Computed values

Task: estimate the PBEsol result for Ag3LiS2 [Ibam] (+1.5% uniaxial strain along [100]).
Answer: volume 20.8 Å³/atom

Q: What does PBEsol give for ZnScAlO4 [Imma, orthorhombic]?
A: The volume is 10.6 Å³/atom.

Task: estimate the PBE+U result for LiMg3Gd4Cd4 [Amm2, orthorhombic].
Answer: volume 25.0 Å³/atom

Task: estimate the PET-OMAD-S (machine-learned potential) result for PbSi6C5Ge2 [R3m, rhombohedral].
Answer: volume 14.1 Å³/atom

Q: What does PBEsol give for HfTiNb2N4 [P2/m, monoclinic]?
A: The volume is 10.4 Å³/atom.

Task: estimate the MACE-MPA-0+D3(BJ) (machine-learned potential) result for MgCdZnO3 [P2_1, monoclinic] ((001) plane strained biaxially by +1.5%).
Answer: volume 13.3 Å³/atom

Task: estimate the MACE-MPA-0 (machine-learned potential) result for La2RuAlO6 [P4/mmm].
Answer: volume 11.9 Å³/atom

Q: What does PET-OMAD-S (machine-learned potential) give for CuAlTe2 [P3m1, trigonal]?
A: The volume is 27.1 Å³/atom.